Q: What does r²SCAN+U give for CeU2O6 [Immm]?
A: The formation energy is -3.73 eV/atom.

Task: estimate the r²SCAN+U result for Rb2MnCl2F2 [I4/mmm].
Answer: formation energy -2.53 eV/atom

Task: estimate the DFT-r2SCAN result for InGa4Bi [F-43m].
Answer: formation energy 0.19 eV/atom

Task: estimate the r²SCAN+rVV10 result for Na2LiPbBr5 [Cmc2_1].
Answer: formation energy -1.48 eV/atom

Q: What does DFT-r2SCAN give for CaAgP [F-43m]?
A: The formation energy is -0.78 eV/atom.

Q: What does DFT-r2SCAN give for Sr4Mg3F14 [P-62m]?
A: The formation energy is -4.04 eV/atom.

Task: estimate the DFT-r2SCAN result for LiGdAuIn [F-43m].
Answer: formation energy -0.69 eV/atom

Q: What does DFT-r2SCAN give for MnNi15As4 [P4/mmm]?
A: The formation energy is -0.14 eV/atom.

Task: estimate the DFT-r2SCAN result for Sc4ZnC2S [P-6m2].
Answer: formation energy -0.99 eV/atom

Q: What does r²SCAN+rVV10 give for La5Ga2Te2 [Cmce]?
A: The formation energy is -1.14 eV/atom.

Task: estimate the DFT-r2SCAN result for CaLa3Si8 [P-4m2].
Answer: formation energy -0.63 eV/atom

Task: estimate the DFT-r2SCAN result for ScPdZn11 [C2/m].
Answer: formation energy -0.24 eV/atom

Q: What does r²SCAN+rVV10 give for CsAg2I2Cl [Cmcm]?
A: The formation energy is -0.91 eV/atom.

Q: What does DFT-r2SCAN give for SrAuGe [Pmmm]?
A: The formation energy is -0.72 eV/atom.

Task: estimate the DFT-r2SCAN result for ScHfB4 [Immm].
Answer: formation energy -1.00 eV/atom

Task: estimate the r²SCAN+rVV10 result for K2CaCd2S4 [C2/m].
Answer: formation energy -1.37 eV/atom

Q: What does DFT-r2SCAN give for HfPd2Au [P4/mmm]?
A: The formation energy is -0.68 eV/atom.

Task: estimate the r²SCAN+rVV10 result for C20H24 [R-3].
Answer: formation energy -0.06 eV/atom

Task: estimate the DFT-r2SCAN result for MnFe4Al3 [P4/mmm].
Answer: formation energy -0.14 eV/atom

Task: estimate the r²SCAN+U result for Ba3CaNp2O9 [C2].
Answer: formation energy -3.31 eV/atom

Task: estimate the r²SCAN+rVV10 result for Cs3Np3ZrS8 [R-3m].
Answer: formation energy -1.92 eV/atom

Task: estimate the DFT-r2SCAN result for AgCuSbO4 [Imma].
Answer: formation energy -0.98 eV/atom

Q: What does r²SCAN+U give for Ba3SrCo4O12 [Pmm2]?
A: The formation energy is -1.94 eV/atom.

Q: What does DFT-r2SCAN give for Li2PbGeSe4 [Cm]?
A: The formation energy is -0.85 eV/atom.